Calculated properties

Q: What does HSE give for Mg on Ga's site in InGa3O6 in Cm (site 2a at 0.49 0 0.52) (remark: The perfect crystal gains by a distortion that a defect or a carrier set off in another calculation, so it is probably unstable at 0 K, and these numbers are for the undistorted form)?
A: The E(−1/0) - E_VBM is 1.29 eV and the E_CBM - E(−1/0) is 2.06 eV.

Q: What does HSE give for substitutional aluminum on the magnesium site (AlMg) in rhombohedral MgN2Zr in R-3m, No. 166 (remark: further charges may be stable)?
A: The E(0/+1) - E_VBM is 2.04 eV and the E_CBM - E(0/+1) is 0.00 eV.

Task: estimate the DD-RSH-CAM result for a gallium-on-calcium antisite (GaCa) in orthorhombic BCaGaO4 in Ccc2, No. 37.
Answer: E(−1/+1) - E_VBM 5.86 eV and E_CBM - E(−1/+1) 2.48 eV

Q: What does r2SCAN with HSE06 band edges give for substitutional lithium on the strontium site (LiSr) in triclinic O10Si3SrY2 in P-1, No. 2 (remark: further charges may be stable)?
A: The E(−1/0) - E_VBM is 1.81 eV and the E_CBM - E(−1/0) is 5.00 eV.

Task: estimate the HSE result for substitutional vanadium on the magnesium site in triclinic Ca2Mg(PO4)2·2H2O in P-1, No. 2.
Answer: E(+1/+2) - E_VBM 1.15 eV, E_CBM - E(+1/+2) 6.32 eV, E(0/+1) - E_VBM 3.50 eV and E_CBM - E(0/+1) 3.97 eV

Q: What does HSE give for substitutional chlorine on the sulfur site (ClS) in orthorhombic S2Sr3Te in Immm, No. 71?
A: The E(0/+1) - E_VBM is 2.61 eV and the E_CBM - E(0/+1) is 0.04 eV.

Q: What does r2SCAN with HSE06 band edges give for a magnesium interstitial (Mg_i) in orthorhombic Mg3MoN4 in Pmn21, No. 31 (remark: further charges may be stable)?
A: The E(+1/+2) - E_VBM is 3.07 eV, the E_CBM - E(+1/+2) is 1.19 eV, the E(0/+1) - E_VBM is 3.88 eV and the E_CBM - E(0/+1) is 0.37 eV.

Task: estimate the DD-RSH-CAM result for Cl vacancy in Hg2P3Cl in C2/c.
Answer: E(−1/+1) - E_VBM 1.21 eV and E_CBM - E(−1/+1) 0.55 eV